Calculated properties

crystal  case  functional  remark  ¹⁷O NMR quadrupolar coupling parameter C_Q [MHz]
amorphous indium gallium zinc oxide with an atomic ratio of In:Ga:Zn = 5:1:6  O atom (bonded to 2 In and 2 Zn; 3.12 Å from the defect) at an O vacancy holding one H (charge -1; as H on metal; the missing O was bonded to 4 Zn; nearest metals Zn at 1.8 Å, Zn at 1.9 Å, Zn at 2.1 Å, Zn at 2.1 Å and Ga at 3.5 Å)  LAK on r2SCAN geometries  such values missed their lab check; a learned potential made the glass; it may ionize in a larger cell; metals trap two of the electrons, and in HSE06 such forms are almost never as stable as charge +1  -1.64